Within r2SCAN meta-GGA, AlFe<sub>2</sub>Ge (#123) is found to have a cell volume per atom of 12.3 A^3/atom.

TiCr2B4 (Immm) was studied in r2SCAN meta-GGA, where its cell volume per atom equals 8.5 A^3/atom.